A sheet of Hf₄NbS₁₀ in C2/m, no. 12 (1L) was studied in HSE06+D3(BJ) (remark: doubtful: it includes the strain energy of another functional's geometry), where its formation enthalpy equals -1.57 eV per atom. Within r²SCAN+D3(BJ), Ca₂MgS₃ in Immm, no. 71 is found to have a formation enthalpy of -2.24 eV per atom. Within GGA-PBEsol, CuAg3Cd2Si2Te8 in C2 is found to have a formation enthalpy of -0.12 eV per atom. Within GGA-PBEsol, RuNi₅Cu₂ in Immm, no. 71 is found to have a formation enthalpy of 0.09 eV per atom. Within rVV10, a sheet of Cr₂PdTe₆ in P3̄1m, no. 162 (1L) is found to have a formation enthalpy of -0.03 eV per atom. Within r²SCAN, TiSnS4 in Imma is found to have a formation enthalpy of -0.94 eV per atom. Within rMS-RPBEl, Ta₂Ru₃ in I4/mmm, no. 139 (remark: doubtful: it includes the strain energy of another functional's geometry) is found to have a formation enthalpy of -0.25 eV per atom. Mo₃InS₃ in P6₃/m, no. 176 was studied in PET-MAD-S 1.6 (machine-learned potential), where its formation enthalpy equals -0.65 eV per atom. Within GGA-PBEsol, NbVO₅ in P4/nmm, no. 129 is found to have a formation enthalpy of -2.56 eV per atom. Within GGA-PBEsol, ordered Ta₀.₂₅Nb₀.₇₅Pt₂ in Immm, no. 71 is found to have a formation enthalpy of -0.70 eV per atom. Within PET-OMat-S+D3(BJ) (machine-learned potential), a sheet of ZrSnS₄ in C2/c, no. 15 (1L) is found to have a formation enthalpy of -0.96 eV per atom. Within r²SCAN+rVV10+SOC, Ca₂Pd₆Sb₃ in P6̄2m, no. 189 (remark: doubtful: it includes the strain energy of another functional's geometry) is found to have a formation enthalpy of -0.66 eV per atom. Within r²SCAN, orthorhombic beryllium silicon nitride is found to have a formation enthalpy of -1.44 eV per atom. Within TM, ordered Ni₃Si₀.₅Ge₀.₅ in Fm3̄m, no. 225 is found to have a formation enthalpy of -0.46 eV per atom. Ca₄Ag₄Te₄ICl₃ in Cm, no. 8 was studied in SevenNet-l3i5+D3(BJ) (machine-learned potential), where its formation enthalpy equals -1.29 eV per atom. A sheet of In2Ga4Te5Se in Cm (1 layer) was studied in PET-OMAD-S+D3(BJ) (machine-learned potential), where its formation enthalpy equals -0.15 eV per atom. Within MACE-MPA-0 (machine-learned potential), ScNbO4 in C2/c is found to have a formation enthalpy of -3.14 eV per atom. Within r²SCAN+rVV10, MnFe₃Se₄F₄ in P3m1, no. 156 (remark: doubtful: it includes the strain energy of another functional's geometry) is found to have a formation enthalpy of -1.21 eV per atom. Within optPBE-vdW, Ti₂Pt₃Zn₂ in R3̄m, no. 166 is found to have a formation enthalpy of -0.70 eV per atom. MnFeAu₈Zn₆ in I4/mmm, no. 139 was studied in GGA-PBEsol, where its formation enthalpy equals -0.13 eV per atom. Within GGA-PBEsol, Pt2GeSi in Pmc21 is found to have a formation enthalpy of -0.61 eV per atom. TiRu₅Si₄ in P4/mmm, no. 123 was studied in SOGGA (remark: doubtful: it includes the strain energy of another functional's geometry), where its formation enthalpy equals -0.80 eV per atom. Within SOGGA, In₂ZrCl₆ in C2/m, no. 12 (remark: doubtful: it includes the strain energy of another functional's geometry) is found to have a formation enthalpy of -1.37 eV per atom. La₃PAs₂ in Immm, no. 71 was studied in BEEF-vdW (remark: doubtful: it includes the strain energy of another functional's geometry), where its formation enthalpy equals -1.58 eV per atom.